Simulation summary

the gas-phase dissociative electron attachment e⁻ + BiMe2 → BiMe⁻ + CH3; PBE0-D3(BJ)//ωB97X-D3(BJ) (remark: not checked against measurements); 0 K thermochemical threshold energy 0.76 eV
gas-phase DEA reaction MoOCl3 + e⁻ → MoOCl2⁻ + Cl; r²SCAN-D4//ωB97X-D3(BJ) (remark: not checked against measurements); 0 K thermochemical threshold energy 1.66 eV
the gas-phase dissociative electron attachment e⁻ + SbH2(SiH3) → SbH(SiH3) + H⁻; r²SCAN-D4//ωB97X-D3(BJ) (remark: not checked against measurements); 0 K thermochemical threshold energy 2.02 eV
the gas-phase ion-pair formation e⁻ + WF3Cl → WF2Cl⁺ + F⁻ + e⁻; PBE0-D3(BJ)//ωB97X-D3(BJ) (remark: not checked against measurements; a ground state's spin is unsure); 0 K thermochemical threshold energy 10.08 eV